HfZrTiSe6, freestanding sheet, under an in-plane biaxial strain of +1.5% | LAK | ionization potential 6.08 eV
In4Se3S, sheet | DFT-PBEsol (remark: doubtful) | ionization potential 6.13 eV
MoSSe, freestanding sheet | DFT-PBE (remark: doubtful) | ionization potential 6.03 eV
Cu2MnBr6, sheet, +1.5% biaxial strain in its plane | DFT (LDA) | ionization potential 6.03 eV
SnGeSe4, freestanding sheet | SCAN | ionization potential 5.97 eV
ReNbS2Te2, freestanding sheet, under an in-plane biaxial strain of +1.2% | DFT-PBEsol (remark: doubtful) | ionization potential 4.39 eV
WMoS2Se2, sheet | DFT-PBEsol | ionization potential 5.51 eV
WMoO6, freestanding sheet | DFT-r2SCAN (remark: doubtful) | ionization potential 9.07 eV